First-principles data

At the r2SCAN level, an O atom (bonded to 2 In, 1 Ga and 1 Zn; to 1 In, 1 Ga and 2 Zn without the defect; 2.35 Å from the defect) at an O vacancy (charge +2; the missing O was bonded to 1 In and 3 Zn; nearest metals Zn at 2.0 Å, In at 2.2 Å, Zn at 2.4 Å, Zn at 2.7 Å and Zn at 3.3 Å) in InGaZnO4 (amorphous) (remark: not checked against measurements; a learned potential made the glass; includes a lasting rearrangement of the glass; without the cell's charged background, about 0.2 eV higher per unit of positive charge; with the core hole its sign may differ) shows an initial-state chemical shift of the O 1s binding energy from its mean in the defect-free film of 0.24 eV and an initial-state contribution to the O 1s binding energy shift, referenced to the same atom with no defect present of 0.07 eV.